Calculated properties

With PET-OMat-S (machine-learned potential), we obtain for AuY₃Zn₂ in P-3m1 a lowest optical phonon at the zone centre (negative if imaginary) of 50.39 cm⁻¹.

With GGA-PBEsol, we obtain for InLaZn₂ in Pmma a density of states within about 0.4 eV of the Fermi level of 0.462 states/eV per atom.

With GGA-PBEsol, we obtain for the (100) surface of Sr2SnSb2 in P4/mbm (12.3 Å film) a surface energy of 0.47 J/m².

Calculations on Bi on the As site (site 2 of 3) in AlAs₃Ga₄P₂ in Imm2 (site fraction 1/15) with GGA-PBEsol yield a substitution energy of 1.44 eV.